1. GaSn3Sb (C2/m), (001) surface: r²SCAN+rVV10 surface energy per unit area 0.80 J m⁻²